Calculated properties

crystal & case & method & remark & oxygen-17 quadrupolar coupling C_Q [MHz] \\
\hline
amorphous InGaZnO4 & O atom (bonded to 1 In and 2 Ga; 3.42 Å from the defect) at an O vacancy (charge +2; the missing O was bonded to 1 In, 2 Ga and 1 Zn; nearest metals Ga at 2.2 Å, Ga at 2.2 Å, In at 2.3 Å, Zn at 2.7 Å and In at 3.3 Å) & LAK on r2SCAN geometries & such values missed their lab check; a learned potential made the glass & 5.65 \\